- normal-density amorphous SiO₂ generated by bond switching, one CO molecule: r²SCAN+rVV10 (remark: not checked against measurements; the glass is a bond-switching model) insertion energy at the most favorable site (from the gas phase, negative when bound, median across 5 cells) -0.33 eV, ZPE-corrected solution energy at the most stable site (relative to the free gas, negative if bound, median of 5 cells) -0.29 eV